r2SCAN meta-GGA gives an O vacancy near the interface of SiO2 deposited on the polar faces of Al0.25Ga0.75N (1.4 Å deep in a-SiO2 beyond interface no. 1 (metal-polar Al0.25Ga0.75N(0001)), 1 Ga and 2 Si around the site) (remark: one site in one model; a metastable level in HSE06; includes a wider rearrangement of the stack; the same calculation in HSE06 missed its lab check) a thermodynamic charge transition level ε(-1/-2) referenced to the Al0.25Ga0.75N valence band maximum of 2.36 eV. HSE06 hybrid DFT gives a Ga vacancy near the interface of pseudomorphic Al0.25Ga0.75N on GaN(0001) (6.1 Å into the Al0.25Ga0.75N from interface 2, the N face, (000-1), of GaN against Al0.25Ga0.75N, at a site bonded to 4 N) (remark: one site in one model; this method missed its lab check) a thermodynamic charge transition level ε(-1/-2) referenced to the Al0.25Ga0.75N valence band maximum of 1.93 eV, a distance below the Al0.25Ga0.75N CBM of the Fermi level at which charge states -1 and -2 have equal formation energy of 1.78 eV, a thermodynamic charge transition level ε(-2/-3) referenced to the GaN valence band maximum of 2.09 eV, a distance below the GaN CBM of the Fermi level at which charge states -2 and -3 have equal formation energy of 1.12 eV, a thermodynamic charge transition level ε(-2/-3) referenced to the Al0.25Ga0.75N valence band maximum of 2.35 eV and a distance below the Al0.25Ga0.75N CBM of the Fermi level at which charge states -2 and -3 have equal formation energy of 1.36 eV. HISS gives interstitial H near the interface of Al2O3 on Al0.25Ga0.75N(0001) (5.0 Å into the Al0.25Ga0.75N from interface 2, the N face, (000-1), of Al0.25Ga0.75N against Al2O3, bonded to 1 N at charge +1, bonded to 2 Al + 1 Ga at charge -1) (remark: one site in one model; one charge is only metastable; the same calculation in HSE06 missed its lab check) a thermodynamic charge transition level ε(+1/0) referenced to the Al0.25Ga0.75N valence band maximum of 5.13 eV.